Computed values

compound  case  method  remark  stable defect charge from VBM to CBM of amorphous InGaZnO4 [e]
V_O + 2 F near the a-Al2O3/a-InGaZnO4 interface  1.5 Å into the amorphous InGaZnO4 from interface 1  HSE  one site in one model; shallow levels aren't counted  0.00
O vacancy with added F near the amorphous SiO2/amorphous InGaZnO4 interface (model 2)  2.1 Å into the amorphous InGaZnO4 from interface 2  r²SCAN  one site in one model; shallow levels aren't counted  1